Computed values

Q: What does the Bethe-Salpeter equation (on r²SCAN's bands) give for SnGeF₄ in P2₁?
A: The ΔE_ST is 1012.3 meV, the BSE-calculated electron–hole binding energy of the lowest-lying spin-singlet exciton is 0.972 eV and the E(first bright exciton) − E(S_1) is 0.000 meV.

Task: estimate the the Bethe-Salpeter equation (on r²SCAN's bands) result for γ-KNO₃.
Answer: ΔE_ST 414.4 meV, BSE-calculated electron–hole binding energy of the lowest-lying spin-singlet exciton 4.483 eV and E(first bright exciton) − E(S_1) 3316 meV

Task: estimate the the Bethe-Salpeter equation (on r²SCAN's bands) result for Sn(NH2)2F2 in C2/m.
Answer: ΔE_ST 216.8 meV, BSE-calculated electron–hole binding energy of the lowest-lying spin-singlet exciton 0.831 eV and E(first bright exciton) − E(S_1) 663 meV